the transfer of hfac from adsorbed SiOC(CF3)(CHC(CF3)(O)) to the Rh(100) surface to leave an adsorbed Si atom (hfac: hexafluoroacetylacetonate) was studied in harmonic transition-state theory on RPBE//rev-vdW-DF2 (remark: the barrier may be too low, as DFT didn't follow the whole path), where its log₁₀ of the forward rate constant kf (s⁻¹) at 200 °C equals 5.8, its log₁₀ of the forward rate constant kf (s⁻¹) at 300 °C equals 7.1, its log₁₀ of the forward rate constant kf (s⁻¹) at 400 °C equals 8.0 and its base-10 logarithm of the per-site reverse rate constant in s⁻¹ at 300 °C and unit coverages equals 5.6.
the surface reaction CHC(CF3)O(ads) + O(ads) → CC(CF3)O(ads) + OH(ads) on Ir(100) was studied in harmonic transition-state theory on optB88-vdW//rev-vdW-DF2 (remark: the same calculation in rev-vdW-DF2 missed its lab check on barriers), where its log10 of the forward rate constant in s⁻¹ at 200 °C, per site at unit coverages equals 6.0, its log10 of the forward rate constant in s⁻¹ at 300 °C, per site at unit coverages equals 7.2, its log10 of the forward rate constant in s⁻¹ at 400 °C, per site at unit coverages equals 8.0 and its base-10 logarithm of the per-site reverse rate constant in s⁻¹ at 300 °C and unit coverages equals 9.1.
Within harmonic transition-state theory on optB88-vdW//rev-vdW-DF2, the reaction Ni(CO)4* → Ni(CO)3* + CO* on Ni-terminated δ-Ni2Si(100) (axes b < a < c) precovered with 7.6 H per nm² (supercell area of 1.05 nm²) (remark: the same calculation in rev-vdW-DF2 missed its lab check on clean surfaces' barriers; the layer rearranges into a higher form than its reference, and a lower one may exist; an adsorbed state may be short-lived; it may split as it lands; the barrier may be too high, as the path starts above the reactants' lowest state; may be too fast, as any rise to the separated fragments isn't counted) is found to have a log₁₀ of the forward rate constant kf (s⁻¹) at 200 °C of 6.5, a log₁₀ of the forward rate constant kf (s⁻¹) at 300 °C of 7.5 and a log₁₀ of the forward rate constant kf (s⁻¹) at 400 °C of 8.2.
Within harmonic transition-state theory on r²SCAN+rVV10//rev-vdW-DF2, Hf(N(CH3)2)3 → Hf(N(CH3)2)2 + N(CH3)2 (all species adsorbed, HfN(100), Hf/N termination) (remark: the same calculation in rev-vdW-DF2 missed its lab check on barriers) is found to have a log₁₀ of the forward rate constant kf (s⁻¹) at 200 °C of 1.7, a log₁₀ of the forward rate constant kf (s⁻¹) at 300 °C of 3.7, a log₁₀ of the forward rate constant kf (s⁻¹) at 400 °C of 5.2 and a base-10 logarithm of the per-site reverse rate constant in s⁻¹ at 300 °C and unit coverages of 3.2.